First-principles data

Q: What does HSE06 hybrid DFT give for Sr2NiCu (space group #160)?
A: The calculated band gap is 0.00 eV.

Q: What does HSE06 hybrid DFT give for Al2AsSb (space group #156) (at p = 1 GPa)?
A: The calculated band gap is 1.02 eV.

Task: estimate the HSE06 hybrid DFT result for HgAl2Te4 (space group #111).
Answer: calculated band gap 1.53 eV

Q: What does PBEsol+U give for Mg4ZnCdO6 (space group #12)?
A: The calculated band gap is 2.40 eV.

Task: estimate the r2SCAN meta-GGA result for SrCrF6 (space group #148).
Answer: calculated band gap 0.73 eV

Task: estimate the LAK result for ZnCdSn2P2As2 (space group #5) (ε_[001] = +2%, uniaxial).
Answer: calculated band gap 0.86 eV

Task: estimate the HSE06 hybrid DFT result for LiAlTe2O8 (space group #12) (using the LiAlSe2O8 cell parameters).
Answer: calculated band gap 3.15 eV

Task: estimate the WC result for BiSO3F (space group #11).
Answer: calculated band gap 3.05 eV

Task: estimate the HISS result for TiSi2C3 (space group #156).
Answer: calculated band gap 1.81 eV

Task: estimate the AM05 result for RuGa2 (space group #70) (remark: doubtful: the gap is so narrow that the bands may be crossed or inverted).
Answer: calculated band gap 0.11 eV
As measured, it has an optical gap of 0.85 eV (298 K).

Task: estimate the HSE06 hybrid DFT result for CaYPt2 (space group #123) (ε = +1.5% along [001], all other strain components zero).
Answer: calculated band gap 0.00 eV

Task: estimate the GW (G0W0@r²SCAN) result for MgGa2SiN4 (space group #121).
Answer: calculated band gap 4.57 eV